Crystal & System & Method & Remark & Surface energy (mean of both faces, relative to the equally strained crystal) [J m-2] & Energy above the unstrained bulk P21/c phase [meV per cation] & Size of the vacuum-level shift from one face to the other [eV] \\
\hline
free-standing Hf$_{0.5}$Zr$_{0.5}$O$_{2}$ slab (parent phase: antipolar orthorhombic Pbca, orientation: (001), cation layers: 6) & Miller indices referred to a 10.0 × 5.2 × 5.1 Å cell, alternating Hf and Zr planes, under -1.5% biaxial strain, clean surfaces & r2SCAN on r2SCAN+rVV10 geometries & not checked against measurements; it may have no barrier to the lower form; only metastable & 1.85 & 562.0 & 0.00 \\